DFT results

According to BEEF-vdW, the (001) surface of Ca2RhF8 in C2/m (12.7 Å film) has a net spin moment of 0.09 μ_B/atom.

According to mBEEF, the (010) face of Ga3NPAs in Imm2, no. 44 (3.7 Å thick film) has an EA of 4.21 eV.

According to PBEsol, the (010) face of Pd2Y7Se2 in Imm2, no. 44 (22.7 Å thick film) has a work function φ of 3.69 eV.

At the AM05 level, ZrTiWSi2 in Cmmm shows a near-Fermi-level density of states (DOS, window half-width ≈ 0.4 eV) of 0.427 states/eV per atom.

According to LDA, Pb6Ni2SrBa in Amm2, no. 38 has a volume per atom of 26.2 Å3/atom.

At the LDA level, Fe4Pt4Ni in I4/mmm shows a near-Fermi-level density of states (DOS, window half-width ≈ 0.2 eV) of 1.087 states/eV per atom, a spin polarisation in the vicinity of the Fermi level of -48.65 % and a largest atomic spin magnetic moment of 2.806 μ_B.

According to HSE06, a (010) film of IrRhAl4 (about 7 Å thick (on the ordered crystal's own axes), with Ni for the outermost Al) (remark: doubtful) has a work function φ of 4.33 eV.

According to TM, Ti5Se3S in Cm (remark: doubtful: it includes the strain energy of another functional's geometry) has a formation energy of -1.20 eV per atom.

According to HSE06, the neutral V_Ru defect (12-fold site) in Ru2Si in C2/m, no. 12 (supercell size: 36 atoms) has a near-Fermi-level density of states (DOS, window half-width ≈ 0.4 eV) of 0.420 states/eV per atom.

At the LDA level, the (100) face of ThCr2Si2-type Rh2SrAs2 (4.0 Å thick film) (remark: doubtful: it includes the strain energy of another functional's geometry) shows an E_surf of 1.19 J/m^2.

At the PBEsol+DMFT level, Mn4VHf in F-43m, no. 216 shows a largest screened d-shell local moment in the paramagnetic phase of 0.635 μ_B and a largest instantaneous d-shell moment m_inst of 2.090 μ_B.

According to PBEsol, InZn2NaS4 in Cm, no. 8 has an elastic-constant Debye temperature T_D of 235.3 K.

At the r2SCAN+SOC level, the neutral C_Ge defect (site 3 of 6) in Ge6Si5C3 in Cm, no. 8 (supercell size: 28 atoms) shows a near-Fermi-level density of states (DOS, window half-width ≈ 0.4 eV) of 0.050 states/eV per atom.

According to LDA, Ag4CoFeSc6 in Amm2, no. 38 has a computed band gap E_g of 0.00 eV.

At the r2SCAN+D3(BJ)-ATM level, Na substituting for Cu in delafossite CuInO2 in R-3m (1 in 13) shows a computed widest band gap in the vicinity of the Fermi level of 0.744 eV and a computed HOMO-LUMO gap of 0.744 eV.

According to r2SCAN, Tl2S2Te in Cmc2_1, no. 36 (remark: doubtful) has a directionally averaged hole effective mass (harmonic mean) of 1.138 m_0.